DFT results

r²SCAN+rVV10//rev-vdW-DF2 gives solid Al(C11H20N2)(Me)3 (C11H20N2 has SMILES CC(C)(C)n1[c-][n+](C(C)(C)C)cc1) (P21/c molecular crystal with 4 formula units in the primitive unit cell) (remark: the same calculation in rev-vdW-DF2 missed its lab check on differences between like compounds) a static sublimation energy (no vibrations) of 126.8 kJ/mol and a sublimation enthalpy at 298 K (estimated as the static energy minus 2RT) of 121.8 kJ/mol.
r²SCAN-D4//rev-vdW-DF2 predicts that solid Fe(tmeda)(hfac)2 (molecular crystal, space group C2/c, 2 formula units per primitive cell) (remark: the same calculation in rev-vdW-DF2 missed its lab check on differences between like compounds) has a static sublimation energy (no vibrations) of 120.6 kJ/mol, a sublimation enthalpy at 298 K (estimated as the static energy minus 2RT) of 115.7 kJ/mol and a D4 dispersion part of the static sublimation energy of 71.6 kJ/mol.